Simulation summary

1. MgZn7Se8 (space group F-43m), Ta on Zn's site, an ordered alloy, on the 4b site with 4 Se neighbours at a mean 2.47 Å: DD-RSH-CAM closest tantalum–selenium distance, charge state 0 2.52 angstrom, Δr(Ta) from the lattice site, q = 0 0.30 angstrom